crystal; system; theory; remark; displacement threshold Td for residual damage of any type [eV]; minimum recoil energy to create a vacancy–interstitial pair of either the recoiling atom or another atom [eV]
ordered In₀.₅Ga₀.₅As; struck In lattice atom, CuAu-ordered zinc blende structure, bonded to 4 As, 144-atom cell at 0 K, kicked along [-0.52 -0.3 1], 24° from pointing at a bonded neighbour, on a line that passes 1.1 Å from the As atom 2.4 Å ahead; r2SCAN molecular dynamics; not checked against measurements; 16.4; 16.4